First-principles data

| Compound | Symmetry | System | Theory | Remark | Result | experiment |
|---|---|---|---|---|---|---|
| NiGaF₅ | Immm | using the ZnGaF₅ cell parameters | PBEsol+U | - | electron effective mass 1.20 m_e | - |
| MoPt₂ | Immm | - | revTPSS | - | density of states N(E) averaged over approximately E_F ± 0.2 eV 0.611 states/eV per atom; mean carrier speed at the Fermi energy 5.347 10⁵ m/s | - |
| Ti₂Sn | P6₃/mmc | (101̄0) biaxial strain, ε = +1.2% | N12 | - | density of states N(E) averaged over approximately E_F ± 0.2 eV 0.676 states/eV per atom; energy difference ΔE with respect to the unstrained lattice 3.444 meV/atom; mean in-plane stress (negative in compression) 2.933 GPa | - |
| Co₃PdNi₄ | C2/m | pressurized to 5 GPa | PBEsol | - | density of states N(E) averaged over approximately E_F ± 0.2 eV 1.104 states/eV per atom; spin polarization near the Fermi level -71.46 %; largest local magnetic moment (spin contribution) 1.703 μ_B | - |
| magnesium hafnate | R3̄ | - | MACE-MPA-0 (machine-learned potential) | without LO-TO splitting | highest optical phonon frequency at Γ 633 cm⁻¹ | - |
| Y₆AsBi₃Sb₂ | C2 | +1.5% [100] uniaxial strain | r2SCAN | - | a-axis length 7.718 Å; lattice parameter b 13.11 Å; length of lattice vector c 7.561 Å; density 6.814 g/cm^3; nearest-neighbor distance averaged over all atoms 3.041 Å; minimum distance from Sb to its nearest neighbors 3.088 Å | - |
| Cs₂PdO₂ | Immm | using the Rb₂PdO₂ cell parameters | PBEsol | - | bulk modulus K 99 GPa | - |
| FeCo₂Si | P4/mmm | - | PBEsol | - | magneto-crystalline anisotropy energy (MAE) per volume (positive values favour an easy axis) -0.519 MJ/m³; M_orb for the most magnetic atomic species 0.064 μ_B; Poisson's ratio (Voigt–Reuss–Hill average) 0.320; isotropic aggregate V_P 6.712 km s⁻¹; polycrystalline transverse sound velocity 3.452 km s⁻¹; Debye temperature Θ_D from the average sound velocity 522.4 K | - |
| wurtzite zinc telluride | - | (112̄0) biaxial strain, ε = -1.5% | HSE06 | - | electron effective mass 0.15 m_e | unstrained ZnTe (F-43m): electron mass 0.12 m_e (average weighted mass) |
| Co₂Ru₄Ni₆Cu₃ | C2/m | -2.25% [010] uniaxial strain | PET-OMat-S (machine-learned potential) | - | energy difference ΔE with respect to the unstrained lattice 5.267 meV/atom; uniaxial stress (tension positive) -6.565 GPa | - |
| Sc2Rh4Cu2B | I4/mmm | - | HSE06 | - | density of states N(E) averaged over approximately E_F ± 0.2 eV 0.180 states/eV per atom | - |
| PtNi₂Ge₄ | R3̄m | (0001) biaxial strain, ε = -1.2% | r2SCAN | - | strain component in the direction normal to (0001) 0.716 % | - |